electron-attachment-induced fragmentation of vapor-phase MoOS into MoS⁻ and neutral O / B2GP-PLYP-D3(BJ)//ωB97X-D3(BJ) (remark: not checked against measurements) / thermodynamic threshold energy at 0 K: 5.17 eV